Simulation summary

Task: estimate the DFT (PBEsol) result for rhombohedral CdO₃Sn (No. 155) (remark: without LO-TO splitting).
Answer: highest-frequency Γ mode without LO–TO splitting 612 cm^-1

Task: estimate the MACE-MPA-0 (machine-learned potential) result for CdSi2 (R-3m) (remark: without LO-TO splitting).
Answer: highest-frequency Γ mode without LO–TO splitting 368 cm^-1

Task: estimate the PET-OMat-S (machine-learned potential) result for LaRu2BiO6 (R32) (remark: without LO-TO splitting).
Answer: highest-frequency Γ mode without LO–TO splitting 545 cm^-1

Q: What does MACE-MPA-0 (machine-learned potential) give for tetragonal Ge₃Si₂Sn (No. 119) (remark: without LO-TO splitting)?
A: The highest-frequency Γ mode without LO–TO splitting is 304 cm^-1.